DFT results

Compound  System  Method  Remark  Result
polar orthorhombic (Pca21) Hf₀.₅Zr₀.₅O₂ with S on 1.56% of the anion sites  zero external stress, single Hf₁₆Zr₁₆O₆₃S SQS cell, concerted ferroelectric switching via tetragonal geometry  GGA-PBEsol  not checked against measurements  switching barrier 68.4 meV per formula unit; energy of the reversed state relative to the start, with the dopants left in place 1.4 meV per formula unit; spontaneous polarization (half the charge switched along c) 56.5 μC/cm²
polar orthorhombic (Pca21) HfO2 with Na on 6.25% of the cation sites and compensating vacancies on 4.69% of the O sites  stress-free, one quasi-random Hf30Na2O61 cell, lowest unconstrained path found for polarization reversal in 32 formula units  r2SCAN+rVV10  not checked against measurements; the path passes a structure below both polar states  switching barrier 10.7 meV per formula unit
Ba-doped polar orthorhombic Hf₀.₅Zr₀.₅O₂ (Pca2₁) with Ba on 3.12% of cation sites and charge-compensating vacancies on 1.56% of O sites  Zr₁₆Hf₁₅BaO₆₃ SQS (one configuration), (001) film strained biaxially by -2%, collective polarization reversal with role reversal of polar and spacer layers  r2SCAN+rVV10  not checked against measurements  switching barrier 80.1 meV per formula unit; energy of the reversed state relative to the start, with the dopants left in place 38.8 meV per formula unit; spontaneous polarization (half the charge switched along c) 55.4 μC/cm²
cation-codoped polar orthorhombic HfO₂ containing Al (6.25% of cation sites) and V (6.25% of cation sites)  σ = 0, Hf₂₈Al₂V₂O₆₄ SQS (one configuration), lowest path found for P reversal of 32 f.u., no constraint on the path  r2SCAN+rVV10  not checked against measurements; the path passes a structure below both polar states  switching barrier 11.4 meV per formula unit
Be-doped polar orthorhombic Hf₀.₅Zr₀.₅O₂ (Pca2₁) with Be on 3.12% of cation sites and charge-compensating vacancies on 1.56% of O sites  (001) film, in-plane biaxial strain 0%, a single quasi-random Zr₁₆Hf₁₅BeO₆₃ configuration, best (lowest) unconstrained path found for reversing P in 32 f.u.  HSE06 on r2SCAN+rVV10 geometries  not checked against measurements  switching barrier 29.0 meV per formula unit
wurtzite AlN co-doped with Mg (16.7% of cation sites) and Hf (16.7% of cation sites)  (0001) film, in-plane biaxial strain -3%, a single quasi-random Al₃₂Mg₈Hf₈N₄₈ configuration, best (lowest) unconstrained path found for reversing P in 48 f.u.  DFT-LDA  not checked against measurements  switching barrier 67.6 meV per formula unit
wurtzite GaN with Zn on 16.7% of the cation sites and Ti on 16.7% of the cation sites  (0001) film at 0% biaxial strain, one quasi-random Ga32Zn8Ti8N48 cell, uniform polarization reversal through the layered hexagonal structure  HSE06 on r2SCAN+rVV10 geometries  not checked against measurements  switching barrier 418.6 meV per formula unit
Ca-doped polar orthorhombic Hf₀.₂₅Zr₀.₇₅O₂ (Pca2₁) with Ca on 3.12% of cation sites and charge-compensating vacancies on 1.56% of O sites  stress-free, one Zr₂₄Hf₇CaO₆₃ SQS, homogeneous ferroelectric reversal, oxygen shifting across the cation planes via the Pbcm phase  HSE06 on r2SCAN+rVV10 geometries  not checked against measurements  switching barrier 169.9 meV per formula unit
Be-doped wurtzite ZnO with Be on 8.33% of cation sites  film orientation (0001), biaxial strain +3%, one Zn₄₄Be₄O₄₈ SQS, switching path: uniform, via layered hexagonal  HSE06 on r2SCAN+rVV10 geometries  not checked against measurements  switching barrier 155.1 meV per formula unit
wurtzite ZnO with Be on 25% of the cation sites  (0001) film at +2% biaxial strain, one quasi-random Zn36Be12O48 cell, uniform polarization reversal through the layered hexagonal structure  DFT-LDA  not checked against measurements  switching barrier 198.2 meV per formula unit; energy of the reversed state relative to the start, with the dopants left in place -2.4 meV per formula unit; spontaneous polarization (half the charge switched along c) 87.2 μC/cm²
ZrO₂:(V,N) in the polar Pca2₁ phase, 3.12% cation-site V and 1.56% anion-site N  stress-free, one Zr₃₁VO₆₃N SQS, homogeneous ferroelectric reversal, oxygen shifting across the cation planes via the Pbcm phase  HSE06 on r2SCAN+rVV10 geometries  not checked against measurements  switching barrier 161.0 meV per formula unit
polar orthorhombic (Pca21) HfO2 with Gd on 6.25% of the cation sites and compensating vacancies on 1.56% of the O sites  (001) film at +2% biaxial strain, one quasi-random Hf30Gd2O63 cell, lowest unconstrained path found for polarization reversal in 32 formula units  HSE06 on r2SCAN+rVV10 geometries  not checked against measurements; the path passes a structure below both polar states; its saddle is one of uniform reversal  switching barrier 8.6 meV per formula unit